Computed values

Crystal  Symmetry  System  Theory  Remark  Result  experimental value
ZnNi3S4  P-43m  -  PBEsol  -  νH 0.299; longitudinal sound speed in the polycrystalline material 4.175 km s⁻¹; polycrystalline shear wave velocity 2.236 km s⁻¹; θD from the mean sound velocity 296.5 K  -
indium monoselenide  -  2D sheet  HSE06@PBE  -  E_vac − E_CBM 4.18 eV  -
intermetallic Nb3WMo4  P4/mmm  -  HSE06  -  lowest optical-branch frequency at the BZ center (negative for an imaginary mode) 59.86 cm^-1  -
C8H12S4  P-1  at 1 GPa  r2SCAN+D3(BJ)  -  theoretical Eg (direct) 1.598 eV  -
lithium gallium sulfide  P-4m2  -  PBEsol  -  ρ 2.945 g/cm3; average nearest-neighbor distance 2.329 Å  LiGaS2 (Pna21): density 2.94 g/cm³ (calculated X-ray density)
UAsTe  P4/nmm  biaxial ε∥ = +4.5%, (001) plane  AM05  -  average DOS within approximately ±0.2 eV of the Fermi level 2.926 states/eV per atom; electron spin polarization in an energy window around EF 88.28 %; largest atomic spin magnetic moment 2.079 Bohr magnetons; E_strain 33.28 meV per atom; avg. in-plane stress (+ = tension) 5.188 GPa  unstrained UAsTe (I4/mmm): ordered moment 1.29 μB (for U, neutron diffraction)
PbHfSiO5  C2/c  biaxial ε∥ = +0.75%, (100) plane  PBEsol  doubtful  electron effective mass m* 1.39 m_0  -
germanium(IV) sulfide  I-42d  -  PBEsol  -  harmonic average of the effective mass of holes over crystal directions 0.571 m_0  -